Relaxed structures from a DFT study of Zn substituting for Al at the Σ3 (111)[1-10] symmetric tilt grain boundary in CsCl-type RuAl

They can include metastable forms and reference structures, such as a clean host or a free molecule. Learned potentials proposed many of the starting structures, and made any amorphous part.

A periodic cell (Al55Ru56Zn), relaxed in r2SCAN with the first 20 atoms held:
112
Lattice="8.4373 0 0 4.2186 7.3069 0 0 0 24.9677" pbc="T T T"
Al 4.219 1.218 0
Al 8.437 1.218 0
Al 6.328 4.871 0
Al 10.547 4.871 0
Ru 2.109 0 1.16
Ru 6.328 0 1.16
Ru 4.219 3.653 1.16
Ru 8.437 3.653 1.16
Al 2.109 2.436 1.958
Al 6.328 2.436 1.958
Al 4.219 6.089 1.958
Al 8.437 6.089 1.958
Al 2.109 2.436 23.01
Al 6.328 2.436 23.01
Al 4.219 6.089 23.01
Al 8.437 6.089 23.01
Ru 2.109 0 23.808
Ru 6.328 0 23.808
Ru 4.219 3.653 23.808
Ru 8.437 3.653 23.808
Ru 4.219 1.217 2.615
Ru 8.437 1.217 2.616
Ru 6.328 4.87 2.615
Ru 10.547 4.87 2.615
Al 4.219 3.652 3.751
Al 8.438 3.652 3.751
Al 6.328 7.305 3.751
Al 10.547 7.305 3.751
Ru 2.11 2.434 4.492
Ru 6.328 2.434 4.491
Ru 4.219 6.088 4.491
Ru 8.438 6.088 4.491
Al 4.219 1.217 5.362
Al 8.438 1.217 5.362
Al 6.329 4.871 5.363
Al 10.547 4.871 5.362
Ru 2.11 0 6.242
Ru 6.329 0 6.242
Ru 4.22 3.654 6.241
Ru 8.437 3.654 6.241
Al 2.11 2.437 7.126
Al 6.329 2.438 7.124
Al 4.22 6.09 7.124
Al 8.437 6.09 7.123
Ru 4.221 1.219 7.99
Ru 8.436 1.219 7.99
Ru 6.329 4.874 7.999
Ru 10.547 4.876 7.99
Al 2.11 0.004 8.732
Al 6.329 0.003 8.733
Al 4.219 3.656 8.732
Al 8.438 3.656 8.732
Ru 2.11 2.437 9.857
Ru 6.329 2.438 9.872
Ru 4.221 6.09 9.872
Ru 8.437 6.09 9.872
Al 4.217 1.22 10.524
Al 8.441 1.22 10.524
Al 6.329 4.872 10.545
Al 10.548 4.869 10.523
Ru 2.11 0 11.325
Ru 6.329 0 11.326
Ru 4.219 3.653 11.325
Ru 8.439 3.653 11.325
Zn 2.11 2.437 12.484
Al 6.328 2.448 12.484
Al 4.228 6.086 12.484
Al 8.429 6.086 12.484
Ru 2.109 -0.001 13.643
Ru 6.327 0 13.642
Ru 4.218 3.653 13.643
Ru 8.438 3.653 13.642
Al 4.216 1.22 14.444
Al 8.44 1.22 14.444
Al 6.328 4.871 14.423
Al 10.546 4.869 14.444
Ru 2.109 2.437 15.111
Ru 6.328 2.438 15.096
Ru 4.22 6.09 15.096
Ru 8.436 6.09 15.096
Al 2.109 0.003 16.236
Al 6.328 0.002 16.235
Al 4.218 3.656 16.235
Al 8.438 3.656 16.235
Ru 4.221 1.219 16.978
Ru 8.435 1.219 16.978
Ru 6.328 4.873 16.969
Ru 10.546 4.876 16.978
Al 2.109 2.437 17.842
Al 6.328 2.438 17.844
Al 4.219 6.09 17.845
Al 8.437 6.09 17.844
Ru 2.109 0 18.726
Ru 6.328 0 18.727
Ru 4.219 3.654 18.726
Ru 8.437 3.654 18.726
Al 4.218 1.217 19.607
Al 8.437 1.217 19.606
Al 6.328 4.87 19.605
Al 10.546 4.87 19.606
Ru 2.109 2.434 20.476
Ru 6.328 2.434 20.477
Ru 4.218 6.087 20.477
Ru 8.437 6.087 20.477
Al 4.218 3.652 21.217
Al 8.437 3.652 21.217
Al 6.328 7.305 21.217
Al 10.546 7.305 21.217
Ru 4.218 1.217 22.352
Ru 8.437 1.217 22.352
Ru 6.328 4.87 22.352
Ru 10.546 4.87 22.352

A periodic cell (Al55Ru56Zn), relaxed in r2SCAN with the first 20 atoms held:
112
Lattice="8.4373 0 0 4.2186 7.3069 0 0 0 24.9677" pbc="T T T"
Al 4.219 1.218 0
Al 8.437 1.218 0
Al 6.328 4.871 0
Al 10.547 4.871 0
Ru 2.109 0 1.16
Ru 6.328 0 1.16
Ru 4.219 3.653 1.16
Ru 8.437 3.653 1.16
Al 2.109 2.436 1.958
Al 6.328 2.436 1.958
Al 4.219 6.089 1.958
Al 8.437 6.089 1.958
Al 2.109 2.436 23.01
Al 6.328 2.436 23.01
Al 4.219 6.089 23.01
Al 8.437 6.089 23.01
Ru 2.109 0 23.808
Ru 6.328 0 23.808
Ru 4.219 3.653 23.808
Ru 8.437 3.653 23.808
Ru 4.219 1.217 2.617
Ru 8.437 1.217 2.615
Ru 6.328 4.871 2.616
Ru 10.547 4.871 2.615
Al 4.219 3.652 3.751
Al 8.438 3.652 3.754
Al 6.329 7.306 3.751
Al 10.546 7.306 3.751
Ru 2.11 2.434 4.492
Ru 6.328 2.434 4.492
Ru 4.219 6.088 4.492
Ru 8.438 6.088 4.492
Al 4.219 1.217 5.375
Al 8.438 1.218 5.364
Al 6.329 4.871 5.364
Al 10.547 4.871 5.363
Ru 2.109 0 6.241
Ru 6.329 0 6.241
Ru 4.219 3.655 6.241
Ru 8.438 3.654 6.247
Al 2.113 2.435 7.126
Al 6.325 2.435 7.126
Al 4.219 6.091 7.124
Al 8.438 6.095 7.126
Ru 4.219 1.22 8.003
Ru 8.438 1.223 7.996
Ru 6.331 4.872 7.995
Ru 10.544 4.872 7.995
Al 2.108 0.002 8.727
Al 6.33 0.002 8.726
Al 4.219 3.658 8.725
Al 8.438 3.656 8.743
Ru 2.117 2.434 9.882
Ru 6.322 2.434 9.883
Ru 4.219 6.091 9.872
Ru 8.438 6.098 9.881
Al 8.438 1.223 10.525
Al 6.333 4.871 10.525
Al 10.543 4.87 10.524
Zn 4.219 1.218 10.632
Ru 4.22 3.662 11.313
Ru 8.438 3.653 11.322
Ru 6.321 7.302 11.316
Ru 10.555 7.302 11.315
Al 2.107 2.439 12.489
Al 6.331 2.439 12.49
Al 4.219 6.09 12.474
Al 8.438 6.086 12.488
Ru 4.218 3.655 13.634
Ru 8.437 3.652 13.644
Ru 6.325 7.304 13.636
Ru 10.548 7.304 13.635
Al 4.219 1.217 14.433
Al 8.436 1.218 14.439
Al 6.328 4.869 14.438
Al 10.546 4.869 14.438
Ru 2.11 2.434 15.1
Ru 6.326 2.434 15.101
Ru 4.218 6.089 15.093
Ru 8.437 6.09 15.1
Al 2.109 0.001 16.231
Al 6.328 0.001 16.23
Al 4.218 3.654 16.229
Al 8.437 3.654 16.234
Ru 4.218 1.219 16.973
Ru 8.437 1.218 16.973
Ru 6.327 4.872 16.972
Ru 10.547 4.872 16.971
Al 2.109 2.436 17.844
Al 6.328 2.436 17.844
Al 4.218 6.089 17.843
Al 8.437 6.089 17.843
Ru 4.218 3.653 18.723
Ru 8.437 3.653 18.724
Ru 6.328 7.306 18.724
Ru 10.546 7.306 18.724
Al 4.218 1.216 19.604
Al 8.437 1.216 19.604
Al 6.328 4.87 19.604
Al 10.546 4.87 19.604
Ru 2.109 2.433 20.477
Ru 6.328 2.434 20.477
Ru 4.218 6.087 20.477
Ru 8.437 6.087 20.476
Al 4.218 3.651 21.215
Al 8.437 3.651 21.216
Al 6.328 7.305 21.215
Al 10.546 7.305 21.215
Ru 4.218 1.216 22.353
Ru 8.437 1.216 22.353
Ru 6.328 4.87 22.352
Ru 10.547 4.87 22.353

A slab (Al55Ru56Zn, net moment 6.6 μB), relaxed in r2SCAN with the first 20 atoms held:
112
Lattice="8.4373 0 0 4.2186 7.3069 0 0 0 36.33" pbc="T T F"
Al 2.105 2.441 15.773
Al 6.323 2.441 15.773
Al 4.214 6.095 15.773
Al 8.433 6.095 15.773
Ru 2.105 0.006 16.574
Ru 6.323 0.006 16.574
Ru 4.214 3.659 16.574
Ru 8.433 3.659 16.574
Al 4.214 1.224 17.731
Al 8.433 1.224 17.731
Al 6.323 4.877 17.731
Al 10.542 4.877 17.731
Ru 2.105 0.006 18.892
Ru 6.323 0.006 18.892
Ru 4.214 3.659 18.892
Ru 8.433 3.659 18.892
Al 2.105 2.441 19.678
Al 6.323 2.441 19.678
Al 4.214 6.095 19.678
Al 8.433 6.095 19.678
Zn 2.088 2.437 5.564
Ru 4.21 3.644 6.415
Ru 6.347 7.302 6.442
Ru 8.419 3.682 6.457
Ru 6.324 0.006 6.566
Al 4.144 1.276 7.231
Al 8.52 1.263 7.224
Al 10.562 4.787 7.229
Al 6.279 4.872 7.198
Ru 6.336 2.388 7.883
Ru 4.161 6.134 7.902
Ru 8.468 6.11 7.856
Ru 2.104 2.441 8.133
Al 4.225 3.669 8.924
Al 8.426 3.663 8.949
Al 6.32 7.304 8.94
Al 6.32 0.006 9.021
Ru 6.324 4.877 9.736
Ru 4.217 1.224 9.779
Ru 8.428 1.223 9.783
Ru 10.542 4.882 9.781
Al 6.323 2.449 10.604
Al 4.22 6.093 10.605
Al 8.427 6.093 10.6
Al 2.105 2.442 10.672
Ru 6.322 0.006 11.498
Ru 4.222 3.664 11.47
Ru 8.425 3.665 11.478
Ru 6.325 7.304 11.475
Al 4.21 1.228 12.39
Al 8.437 1.226 12.392
Al 6.322 4.878 12.375
Al 10.544 4.872 12.391
Ru 6.324 2.441 13.238
Ru 4.214 6.096 13.239
Ru 8.433 6.096 13.238
Ru 2.105 2.442 13.251
Al 2.105 0.003 13.976
Al 6.323 0.006 13.99
Al 4.218 3.661 13.974
Al 8.429 3.662 13.978
Ru 4.213 1.225 15.109
Ru 8.434 1.225 15.109
Ru 6.323 4.878 15.108
Ru 10.543 4.877 15.11
Ru 6.323 4.878 20.349
Ru 4.212 1.226 20.358
Ru 8.435 1.226 20.358
Ru 10.542 4.875 20.358
Al 2.105 0.009 21.484
Al 6.323 0.006 21.479
Al 4.211 3.658 21.485
Al 8.436 3.658 21.485
Ru 2.105 2.442 22.229
Ru 6.323 2.442 22.211
Ru 4.214 6.096 22.211
Ru 8.433 6.096 22.211
Al 4.215 1.224 23.078
Al 8.431 1.224 23.078
Al 6.323 4.878 23.051
Al 10.542 4.879 23.078
Ru 2.105 0.01 23.986
Ru 6.323 0.006 23.975
Ru 4.211 3.658 23.986
Ru 8.436 3.658 23.986
Al 6.323 2.431 24.799
Al 4.205 6.101 24.799
Al 8.442 6.101 24.799
Al 2.105 2.442 24.885
Ru 6.323 4.878 25.647
Ru 4.21 1.226 25.69
Ru 8.437 1.226 25.69
Ru 10.542 4.874 25.69
Al 2.105 0.024 26.564
Al 6.323 0.007 26.558
Al 4.199 3.651 26.565
Al 8.448 3.651 26.564
Ru 6.323 2.454 27.362
Ru 4.224 6.089 27.361
Ru 8.423 6.089 27.361
Ru 2.105 2.441 27.569
Al 4.225 1.218 28.242
Al 8.421 1.218 28.242
Al 6.323 4.878 28.201
Al 10.542 4.89 28.242
Ru 4.256 3.683 29.122
Ru 8.39 3.683 29.122
Ru 6.323 7.266 29.121
Ru 6.323 0.006 29.157
Al 6.323 2.423 29.82
Al 4.199 6.103 29.819
Al 8.447 6.103 29.819

A slab (Al55Ru56Zn, net moment 9 μB), relaxed in r2SCAN with the first 20 atoms held:
112
Lattice="8.4373 0 0 4.2186 7.3069 0 0 0 36.33" pbc="T T F"
Al 2.105 2.441 15.773
Al 6.323 2.441 15.773
Al 4.214 6.095 15.773
Al 8.433 6.095 15.773
Ru 2.105 0.006 16.574
Ru 6.323 0.006 16.574
Ru 4.214 3.659 16.574
Ru 8.433 3.659 16.574
Al 4.214 1.224 17.731
Al 8.433 1.224 17.731
Al 6.323 4.877 17.731
Al 10.542 4.877 17.731
Ru 2.105 0.006 18.892
Ru 6.323 0.006 18.892
Ru 4.214 3.659 18.892
Ru 8.433 3.659 18.892
Al 2.105 2.441 19.678
Al 6.323 2.441 19.678
Al 4.214 6.095 19.678
Al 8.433 6.095 19.678
Ru 4.048 3.619 6.491
Ru 8.267 3.62 6.491
Ru 6.489 7.274 6.491
Ru 10.708 7.274 6.491
Al 4.371 1.215 7.217
Al 8.589 1.215 7.216
Al 6.166 4.869 7.216
Al 10.385 4.869 7.217
Ru 2.21 2.453 7.918
Ru 6.428 2.453 7.919
Ru 4.109 6.106 7.919
Ru 8.327 6.106 7.919
Al 2.059 0.011 8.977
Al 6.277 0.011 8.977
Al 4.26 3.664 8.977
Al 8.479 3.664 8.977
Ru 4.206 1.227 9.763
Ru 8.425 1.227 9.763
Ru 6.331 4.88 9.763
Ru 10.55 4.88 9.763
Al 2.102 2.443 10.619
Al 6.321 2.443 10.619
Al 4.217 6.097 10.619
Al 8.435 6.097 10.619
Ru 2.103 0.005 11.483
Ru 6.322 0.006 11.483
Ru 4.215 3.659 11.483
Ru 8.434 3.659 11.483
Al 4.215 1.224 12.384
Al 8.434 1.224 12.384
Al 6.322 4.878 12.384
Al 10.541 4.878 12.384
Ru 2.107 2.442 13.242
Ru 6.326 2.442 13.242
Ru 4.212 6.095 13.242
Ru 8.431 6.095 13.242
Al 2.103 0.006 13.98
Al 6.322 0.006 13.98
Al 4.215 3.659 13.98
Al 8.434 3.66 13.98
Ru 4.213 1.224 15.11
Ru 8.432 1.224 15.111
Ru 6.324 4.878 15.111
Ru 10.543 4.878 15.111
Ru 4.214 1.224 20.355
Ru 8.433 1.224 20.355
Ru 6.323 4.878 20.355
Ru 10.542 4.877 20.355
Al 2.105 0.006 21.483
Al 6.323 0.005 21.484
Al 4.213 3.658 21.483
Al 8.433 3.659 21.483
Ru 2.104 2.442 22.218
Ru 6.323 2.442 22.213
Ru 4.214 6.095 22.213
Ru 8.432 6.095 22.214
Al 4.214 1.224 23.077
Al 8.432 1.224 23.077
Al 6.323 4.877 23.076
Al 10.542 4.877 23.077
Ru 2.104 0.008 23.979
Ru 6.323 0.006 23.984
Ru 4.213 3.659 23.979
Ru 8.434 3.659 23.979
Al 2.104 2.442 24.833
Al 6.323 2.442 24.806
Al 4.215 6.095 24.807
Al 8.431 6.095 24.807
Ru 4.215 1.222 25.688
Ru 8.431 1.222 25.688
Ru 6.323 4.876 25.692
Ru 10.542 4.879 25.688
Al 2.104 0.009 26.565
Al 6.323 0.006 26.577
Al 4.209 3.656 26.564
Al 8.437 3.656 26.565
Ru 2.104 2.44 27.419
Ru 6.323 2.446 27.382
Ru 4.217 6.091 27.383
Ru 8.429 6.091 27.382
Al 4.223 1.218 28.235
Al 8.423 1.218 28.235
Al 10.541 4.887 28.236
Al 6.323 4.877 28.263
Ru 2.104 0.008 29.156
Ru 6.323 0.006 29.2
Ru 4.212 3.657 29.156
Ru 8.435 3.657 29.157
Al 6.323 2.46 29.827
Al 4.231 6.082 29.827
Al 8.415 6.082 29.826
Zn 2.105 2.439 29.966

A slab (Al55Ru56Zn, net moment 10 μB), relaxed in r2SCAN with the first 20 atoms held:
112
Lattice="8.4373 0 0 4.2186 7.3069 0 0 0 36.33" pbc="T T F"
Al 2.105 2.441 15.773
Al 6.323 2.441 15.773
Al 4.214 6.095 15.773
Al 8.433 6.095 15.773
Ru 2.105 0.006 16.574
Ru 6.323 0.006 16.574
Ru 4.214 3.659 16.574
Ru 8.433 3.659 16.574
Al 4.214 1.224 17.731
Al 8.433 1.224 17.731
Al 6.323 4.877 17.731
Al 10.542 4.877 17.731
Ru 2.105 0.006 18.892
Ru 6.323 0.006 18.892
Ru 4.214 3.659 18.892
Ru 8.433 3.659 18.892
Al 2.105 2.441 19.678
Al 6.323 2.441 19.678
Al 4.214 6.095 19.678
Al 8.433 6.095 19.678
Ru 8.307 3.587 6.476
Ru 4.158 3.716 6.533
Ru 6.412 7.3 6.495
Ru 10.624 7.29 6.539
Zn 4.286 1.256 7.117
Al 8.541 1.191 7.235
Al 10.407 4.833 7.219
Al 6.295 4.913 7.242
Ru 2.17 2.433 7.923
Ru 6.389 2.447 7.869
Ru 4.142 6.064 7.894
Ru 8.4 6.146 7.917
Al 2.071 0.003 8.979
Al 6.307 0.012 9.003
Al 4.236 3.652 8.998
Al 8.464 3.675 8.96
Ru 4.206 1.222 9.758
Ru 8.427 1.234 9.764
Ru 6.332 4.875 9.767
Ru 10.546 4.878 9.765
Al 2.106 2.443 10.618
Al 6.317 2.44 10.613
Al 4.216 6.098 10.613
Al 8.436 6.099 10.618
Ru 2.102 0.004 11.483
Ru 6.326 0.007 11.491
Ru 4.217 3.661 11.489
Ru 8.432 3.659 11.476
Al 4.213 1.224 12.37
Al 8.435 1.226 12.385
Al 6.325 4.878 12.387
Al 10.54 4.876 12.384
Ru 2.107 2.442 13.242
Ru 6.324 2.441 13.241
Ru 4.213 6.095 13.24
Ru 8.432 6.098 13.242
Al 2.104 0.006 13.98
Al 6.323 0.007 13.984
Al 4.215 3.659 13.983
Al 8.434 3.66 13.976
Ru 4.213 1.224 15.11
Ru 8.433 1.225 15.112
Ru 6.324 4.878 15.112
Ru 10.542 4.877 15.111
Ru 4.214 1.224 20.355
Ru 8.433 1.224 20.354
Ru 6.324 4.877 20.354
Ru 10.542 4.877 20.354
Al 2.105 0.005 21.483
Al 6.323 0.005 21.483
Al 4.214 3.659 21.483
Al 8.433 3.659 21.484
Ru 2.105 2.441 22.214
Ru 6.323 2.441 22.214
Ru 4.214 6.095 22.214
Ru 8.433 6.095 22.214
Al 4.214 1.224 23.08
Al 8.433 1.223 23.08
Al 6.323 4.877 23.08
Al 10.542 4.877 23.08
Ru 2.105 0.006 23.98
Ru 6.323 0.006 23.98
Ru 4.214 3.659 23.98
Ru 8.433 3.659 23.98
Al 2.105 2.441 24.809
Al 6.323 2.441 24.809
Al 4.214 6.094 24.809
Al 8.433 6.094 24.809
Ru 4.214 1.222 25.696
Ru 8.433 1.222 25.696
Ru 6.323 4.876 25.696
Ru 10.542 4.876 25.696
Al 2.105 0.004 26.571
Al 6.323 0.004 26.571
Al 4.214 3.658 26.571
Al 8.433 3.658 26.571
Ru 2.105 2.439 27.387
Ru 6.323 2.439 27.387
Ru 4.214 6.093 27.387
Ru 8.433 6.093 27.387
Al 4.214 1.222 28.25
Al 8.433 1.222 28.25
Al 6.323 4.876 28.25
Al 10.542 4.876 28.25
Ru 2.105 0.004 29.177
Ru 6.323 0.004 29.177
Ru 4.214 3.658 29.177
Ru 8.433 3.658 29.177
Al 2.105 2.438 29.837
Al 6.323 2.438 29.837
Al 4.214 6.091 29.837
Al 8.433 6.091 29.837
